Simulation summary

At the PBEsol level, intermetallic PtCoAl (C2/m) shows a shortest Pt nearest-neighbor distance of 2.537 Å.

According to PBEsol+U, Cs2USe4 (cesium uranium selenide) (I4/mmm) (remark: doubtful) has a direction-averaged optical dielectric constant of 8.636 and a polarization-averaged long-wavelength refractive index of 2.939.

At the TASK level, Mg3Si2GeP6 (C2) (remark: doubtful) shows a CBM effective mass of 0.26 mₑ.

According to HISS, Ba2Au3Al4As (barium gold aluminum arsenide) (P-4m2) has an atomic volume of 22.6 Å³ per atom.

Measurements on NbN (δ, cubic, Fm-3m) at ambient pressure find a band gap of 0 eV (a metal, no gap). According to PBEsol+DMFT, epsilon-NbN (P63/mmc) (pressurized to 1.5 GPa) has a theoretical band gap of 0.00 eV.

According to LDA, ε-Au3In ([010], [100] shear strain component = +2.25%) has a DOS within ~0.2 eV of E_F of 0.306 states/eV per atom.

According to TM, TiTaS2Se2 (C2/m) has a DOS within ~0.2 eV of E_F of 0.429 states/eV per atom.

At the r2SCAN level, CsPbI2Br (Pmmm) shows a lattice parameter a of 4.621 Å, a cell parameter along the b axis of 5.868 Å, a c of 8.484 Å, a crystallographic density D_x of 4.864 g/cm³ and a mean distance to the closest neighbouring atom of 3.319 Å.

According to HSE06+D3, LiCaCl3 (lithium calcium chloride) (Cmc21) has a theoretical E_g^dir of 6.903 eV.

Experiment gives MgCd (Pmma) a formation enthalpy of -16.3 kJ/mol for MgCd (B19). According to MACE-MPA-0 (machine-learned potential), B19 Mg0.5Cd0.5 has a formation enthalpy of -0.10 eV per atom.

At the PBEsol level, Rb2AsSiH (P21/m) (remark: without LO-TO splitting) shows an ω_max(Γ) of 1701 cm^-1.

According to LDA, monoclinic benzene (C6H6) (P21/c) has a CBM effective mass of 1.20 mₑ.

At the HSE06 level, intermetallic HfBi (P213) shows a wavenumber of the lowest-lying optical phonon at the Brillouin zone centre (negative if imaginary) of 73.55 cm^-1.

At the rSCAN level, CoAg (R-3m) (spins ferromagnetic) (remark: doubtful: it includes the strain energy of another functional's geometry) shows a formation enthalpy of 0.42 eV per atom.

At the EAM (force field) level, intermetallic Fe2CoNi9 (P4/mmm) shows an atomic volume of 11.0 Å³ per atom.

At the PET-OMat-S (machine-learned potential) level, Mo4GaC2P (P-6m2) shows an atomic volume of 13.1 Å³ per atom.